| crystal | system | functional | remark | equivalent sphere diameter below which it is more stable than the α (corundum, R-3c) phase (at that phase's density) [nm] |
|---|---|---|---|---|
| Wulff-shaped particle of θ (C2/m) Al2O3 | at a water chemical potential of -1.5 eV relative to the isolated molecule at 0 K, considering bulk and surface energies only | r²SCAN+rVV10 | this method missed its lab check | 3.5 |